{"compound": "bixbyite In2O3", "space_group": "No. 206", "system": "nearest-neighbor Hf_In–Zn_In pair, charge +1, spin 1/2, on the In site with 6 O at a mean 2.19 Å and the In site with 6 O at a mean 2.19 Å, about C1 symmetry, nucleus: In with 6 O at 2.12 to 2.34 Å, 4.77 Å from the atom with the most spin", "method": "HSE06", "remark": "a lower, rearranged state exists; the isotropic part lacks core polarization", "isotropic part of the ¹¹⁵In hyperfine interaction [MHz]": -145, "b(¹¹⁵In) (A∥ = a + 2b) [MHz]": 2.68}
{"compound": "InGaZnO4", "space_group": "No. 10", "system": "nearest-neighbor Zn_Ga–V_O pair, Ga and Zn ordered in rows, charge 0, spin 1/2, on the O site with 2 Ga and 2 Zn at a mean 1.99 Å, about Cs symmetry, nucleus: In with 6 O at 2.15 to 2.21 Å, 3.57 Å from the atom with the most spin, mean of 2 alike", "method": "r2SCAN on HSE06 geometries", "remark": "this charge is never the stable one; the isotropic part lacks core polarization", "isotropic part of the ¹¹⁵In hyperfine interaction [MHz]": 72.3, "b(¹¹⁵In) (A∥ = a + 2b) [MHz]": 0.96}